Calculated properties

[GGA-PBE] WMoN (Imma), (110) surface, 5.9 Å film: N(E) within ~0.2 eV of EF = 0.892 states/eV per atom
[r2SCAN+D3(BJ)-ATM] MoNbSe4 (Pmma), 2D sheet, 4 layers: N(E) within ~0.2 eV of EF = 0.544 states/eV per atom
[DFT-LDA] TiPdSi2 (P21/m), (010) surface, 5.3 Å film: N(E) within ~0.2 eV of EF = 0.749 states/eV per atom
[GGA-PBEsol] D022 NbAl3 (I4/mmm), (100) surface, 5.7 Å film: N(E) within ~0.2 eV of EF = 0.683 states/eV per atom
[GGA-PBE] CdIn2, (001) film, about 8 Å thick ({111} on the underlying cubic axes) (remark: doubtful: the k-mesh, or the interpolation on it, may be too coarse): N(E) within ~0.2 eV of EF = 0.592 states/eV per atom
[GGA-PBE] Ti (P6/mmm): N(E) within ~0.2 eV of EF = 0.949 states/eV per atom, average Fermi velocity = 2.301 10⁵ m/s
[GGA-PBEsol] CdAgLi2, (110)-oriented slab, about 9 Å thick, with Cu for the outermost Ag: N(E) within ~0.2 eV of EF = 0.532 states/eV per atom
[GGA-PBEsol] C49 titanium disilicide(001) surface, 3.6 Å film: N(E) within ~0.2 eV of EF = 0.758 states/eV per atom
[GGA-PBEsol] TiZrHfN3(010) surface (Imm2), 8.9 Å film: N(E) within ~0.2 eV of EF = 0.457 states/eV per atom
[GGA-PBE] ditantalum carbide, (10-10)-oriented slab, about 8 Å thick: N(E) within ~0.2 eV of EF = 0.818 states/eV per atom
[GGA-PBE] niobium hemicarbide (P-3m1): N(E) within ~0.2 eV of EF = 0.455 states/eV per atom
[GGA-PBEsol] C11b PdZr2(100) surface, 5.0 Å film (remark: doubtful: the cell's symmetry or starting geometry may have kept it from a lower structure): N(E) within ~0.2 eV of EF = 1.365 states/eV per atom
[PBE+D3(BJ)] SnVS4 (P2/m), 2D sheet, 1 layer: N(E) within ~0.2 eV of EF = 0.446 states/eV per atom, spin polarization around the Fermi energy = 70.28 %, maximum site-projected spin moment = 0.825 μ_B
[MS2] Rh2CeP2 (P4/nmm): N(E) within ~0.2 eV of EF = 0.749 states/eV per atom
[GGA-PBEsol] L12 NiFe3(111) surface, 8.0 Å film: N(E) within ~0.2 eV of EF = 1.262 states/eV per atom, spin polarization around the Fermi energy = -30.01 %, maximum site-projected spin moment = 2.596 μ_B
[rev-vdW-DF2] AlB2-type lutetium diboride(11-20) surface, 6.4 Å film (remark: doubtful): N(E) within ~0.2 eV of EF = 0.521 states/eV per atom